r2SCAN meta-GGA gives Cu1 Mn5 Pt6 (Immm) a N_3d(E$_{F}$) of Mn in states/(eV·Mn atom) of 0.093, a N_5d(E$_{F}$) of Pt in states/(eV·Pt atom) of 0.15 and a N_3d(E$_{F}$) of Cu in states/(eV·Cu atom) of 0.083. r2SCAN meta-GGA predicts that Ag1 F6 Li1 Rh1 (P$\bar{3}$1c) has a N_4d(E$_{F}$) of Ag in states/(eV·Ag atom) of 0.88, a N_4d(E$_{F}$) of Rh in states/(eV·Rh atom) of 1.48 and a N_2p(E$_{F}$) of F in states/(eV·F atom) of 0.16. r2SCAN meta-GGA gives Au1 Pt1 Sc1 Y1 (F$\bar{4}$3m) a N_4d(E$_{F}$) of Y in states/(eV·Y atom) of 0.61, a N_3d(E$_{F}$) of Sc in states/(eV·Sc atom) of 0.76, a N_5d(E$_{F}$) of Pt in states/(eV·Pt atom) of 0.25 and a N_5d(E$_{F}$) of Au in states/(eV·Au atom) of 0.10. r2SCAN meta-GGA predicts that Ge1 Sc6 Zn5 (Cmmm) has a N_3d(E$_{F}$) of Sc in states/(eV·Sc atom) of 1.29, a N_3d(E$_{F}$) of Zn in states/(eV·Zn atom) of 0.022, a N_4s(E$_{F}$) of Ge in states/(eV·Ge atom) of 0.008 and a N_4p(E$_{F}$) of Ge in states/(eV·Ge atom) of 0.14. r2SCAN meta-GGA gives C1 Hf1 N1 Nb1 (R3m) a N_5d(E$_{F}$) of Hf in states/(eV·Hf atom) of 0.22, a N_4d(E$_{F}$) of Nb in states/(eV·Nb atom) of 0.81, a N_2p(E$_{F}$) of C in states/(eV·C atom) of 0.12 and a N_2p(E$_{F}$) of N in states/(eV·N atom) of 0.14. r2SCAN+rVV10 predicts that Ac3 As2 Se1 (Immm) has a N_6d(E$_{F}$) of Ac in states/(eV·Ac atom) of 0.44, a N_5f(E$_{F}$) of Ac in states/(eV·Ac atom) of 0.061, a N_4s(E$_{F}$) of As in states/(eV·As atom) of 0.001, a N_4p(E$_{F}$) of As in states/(eV·As atom) of 0.060 and a N_4p(E$_{F}$) of Se in states/(eV·Se atom) of 0.036. r2SCAN meta-GGA gives Au1 Ca1 In4 (Pmma) a N_3d(E$_{F}$) of Ca in states/(eV·Ca atom) of 0.29, a N_5d(E$_{F}$) of Au in states/(eV·Au atom) of 0.069, a N_5s(E$_{F}$) of In in states/(eV·In atom) of 0.11 and a N_5p(E$_{F}$) of In in states/(eV·In atom) of 0.34. r2SCAN meta-GGA gives Au1 Ni2 Sc1 (P4/mmm) a N_3d(E$_{F}$) of Sc in states/(eV·Sc atom) of 0.064, a N_3d(E$_{F}$) of Ni in states/(eV·Ni atom) of 0.18 and a N_5d(E$_{F}$) of Au in states/(eV·Au atom) of 0.018. r2SCAN meta-GGA predicts that Pd2 Pt2 Rh1 (R$\bar{3}$m) has a N_4d(E$_{F}$) of Rh in states/(eV·Rh atom) of 1.65, a N_4d(E$_{F}$) of Pd in states/(eV·Pd atom) of 1.38 and a N_5d(E$_{F}$) of Pt in states/(eV·Pt atom) of 1.20. r2SCAN meta-GGA predicts that Co3 Fe2 Pt3 (Pmmm) has a N_3d(E$_{F}$) of Fe in states/(eV·Fe atom) of 0.31, a N_3d(E$_{F}$) of Co in states/(eV·Co atom) of 0.58 and a N_5d(E$_{F}$) of Pt in states/(eV·Pt atom) of 0.21. r2SCAN meta-GGA gives Ti5AuSn3 (Ima2) a N_3d(E$_{F}$) of Ti in states/(eV·Ti atom) of 1.06, a N_5d(E$_{F}$) of Au in states/(eV·Au atom) of 0.11, a N_5s(E$_{F}$) of Sn in states/(eV·Sn atom) of 0.008 and a N_5p(E$_{F}$) of Sn in states/(eV·Sn atom) of 0.081. r2SCAN meta-GGA predicts that Ge2 Mg3 Sr1 (C2/m) has a N_4d(E$_{F}$) of Sr in states/(eV·Sr atom) of 0.25, a N_4s(E$_{F}$) of Ge in states/(eV·Ge atom) of 0.012 and a N_4p(E$_{F}$) of Ge in states/(eV·Ge atom) of 0.60. r2SCAN meta-GGA predicts that La3 Sn3 Zn1 (C2/m) has a N_5d(E$_{F}$) of La in states/(eV·La atom) of 0.93, a N_4f(E$_{F}$) of La in states/(eV·La atom) of 0.074, a N_3d(E$_{F}$) of Zn in states/(eV·Zn atom) of 0.011, a N_5s(E$_{F}$) of Sn in states/(eV·Sn atom) of 0.016 and a N_5p(E$_{F}$) of Sn in states/(eV·Sn atom) of 0.30. r2SCAN meta-GGA gives B1 Ir1 Ni1 (F$\bar{4}$3m) a N_3d(E$_{F}$) of Ni in states/(eV·Ni atom) of 0.52, a N_5d(E$_{F}$) of Ir in states/(eV·Ir atom) of 0.80 and a N_2p(E$_{F}$) of B in states/(eV·B atom) of 0.13. r2SCAN+rVV10 predicts that La2 Mg1 Sb2 (P4/mbm) has a N_5d(E$_{F}$) of La in states/(eV·La atom) of 0.19, a N_4f(E$_{F}$) of La in states/(eV·La atom) of 0.034, a N_5s(E$_{F}$) of Sb in states/(eV·Sb atom) of 0.002 and a N_5p(E$_{F}$) of Sb in states/(eV·Sb atom) of 0.069. r2SCAN meta-GGA gives Cu5 Sn1 U1 (P6$_{3}$/mmc) a N_6d(E$_{F}$) of U in states/(eV·U atom) of 0.50, a N_5f(E$_{F}$) of U in states/(eV·U atom) of 1.53, a N_3d(E$_{F}$) of Cu in states/(eV·Cu atom) of 0.080, a N_5s(E$_{F}$) of Sn in states/(eV·Sn atom) of 0.023 and a N_5p(E$_{F}$) of Sn in states/(eV·Sn atom) of 0.33.